First-principles data

DFT (PBEsol) run on rhombohedral Ge₃SiC (R3m), -3% uniaxial strain parallel to [0001] finished: cell volume per atom = 17.5 Å³ per atom
DFT (PBE) run on trigonal FeAl₂F₉ (P-3m1), under biaxial strain of +2% in the (0001) plane finished: cell volume per atom = 13.4 Å³ per atom
DFT (PBEsol) run on HfSnN2Cl2, sheet (remark: doubtful) finished: ionization potential = 6.97 eV
DFT (PBE) run on cubic LiCdF₃ (Pm-3m) finished: conduction-band effective mass = 0.50 mₑ